Simulation summary

formula	space group	functional	result
SrFeGa3	Pm-3m	r2SCAN meta-GGA	electrons per atom (filled shells, Fe 3d) 6.9; band centre from the Fermi level (filled shells, Fe 3d) -2.94 eV; electrons per atom (filled shells, Ga 4s) 1.3; band centre from the Fermi level (filled shells, Ga 4s) -6.54 eV; electrons per atom (filled shells, Ga 4p) 2.3; band centre from the Fermi level (filled shells, Ga 4p) -2.99 eV
K-Mg-Bi compound KMgBi	P4/nmm, #129	r2SCAN shifted to the HSE06 gap with spin–orbit coupling	refractive index at long wavelengths 3.08; electronic permittivity 9.50; refractive index at 589 nm 3.59; birefringence at long wavelengths 0.176; birefringence at 589 nm 0.177; onset of direct absorption at 1 per μm 0.69 eV
Y3ScTe6	R-3	r2SCAN with spin–orbit coupling	valence spin splitting 0.00 meV; valence spin splitting coefficient α 0.00 eV Å; conduction spin splitting 0.00 meV; conduction spin splitting coefficient α 0.00 eV Å
Ti-Nb-Al compound TiNbAl	P6₃/mmc, #194	r2SCAN meta-GGA	states at the Fermi level per eV per atom of its element (Ti 3d) 0.47; states at the Fermi level per eV per atom of its element (Nb 4d) 0.54; states at the Fermi level per eV per atom of its element (Al 3p) 0.077
Ba-Ga-Al compound Ba₄Ga₂Al₃	C2/m, #12	r2SCAN meta-GGA	bulk modulus 23 GPa
DyGa	Cmcm	r2SCAN meta-GGA	unscreened plasma energy of free electrons 3.20 eV; least unscreened plasma energy over polarisations 2.59 eV; lowest plasmon 13.63 eV; sunlight absorbed by an opaque piece 51 %; daylight through a 10 nm film 34 %; width of hyperbolic range 0.00 eV
CH₃CeO₇S	P4₁, #76	r2SCAN+U	electrons per atom (filled shells, C 2p) 1.9; band centre from the valence band top (filled shells, C 2p) -7.90 eV; electrons per atom (filled shells, S 3p) 1.2; band centre from the valence band top (filled shells, S 3p) -8.12 eV; electrons per atom (filled shells, O 2p) 4.8; band centre from the valence band top (filled shells, O 2p) -4.99 eV
Ag₃BS₄	Pmn2₁, #31	r2SCAN meta-GGA	width of hyperbolic range 0.00 eV; mean interband ε2 from 800 to 2500 nm 12
chromium platinum nitride Cr₃PtN	P4̄m2, #115	r2SCAN meta-GGA	states at the Fermi level 0.74 per eV per atom
UPSe	P4/nmm, #129	r2SCAN meta-GGA	band centre from the Fermi level (filled shells, Se 4p) -3.41 eV
Tl6Te3S	C2/m	r2SCAN+rVV10	interband onset 0.46 eV; sunlight absorbed by an opaque piece 54 %; daylight through a 10 nm film 20 %; width of hyperbolic range 0.00 eV; mean interband ε2 from 800 to 2500 nm 7.8
Mg₂TeO₅	C2/c, #15	r2SCAN meta-GGA	hole mass (along b) 2.3 m_e; hole mass (at 3° from c) 3.0 m_e; hole mass (at 3° from the normal to the bc plane) 37 m_e